RPBE//r2SCAN+rVV10 run on clean monoclinic ZrO2(001) surface, etch step CH3Cl(g) → CH3 (on 1 O) + Cl (on 2 Zr) (CH3Cl breaking its C-Cl bond), surface unit cell of 1.07 nm² (remark: not checked against measurements; the surface is metastable, as it has a lower form) finished: energy barrier from the adsorbed state = 1.84 eV, TS energy relative to separated reactants = 1.79 eV, transition-state energy relative to the final state, ETS − EFS = 2.62 eV
rev-vdW-DF2//r2SCAN+rVV10 run on AlN(10-10), outermost Al atoms each bonded to one NH2, outermost N atoms each bonded to one H, reaction N-AlMe2* + NH2 → N-AlMe(NH2)* + Me (ligand's substitution by a radical; following N-H* + AlMe3 → N-AlMe2* + CH4; the grafted Al is bonded to one N and one NH2 of the surface), surface cell area 0.93 nm² (remark: not checked against measurements) finished: energy barrier measured from the adsorbed state = 0.83 eV, transition state energy with respect to the isolated reactants = 0.45 eV, reverse barrier height with respect to the products in their adsorbed state = 1.89 eV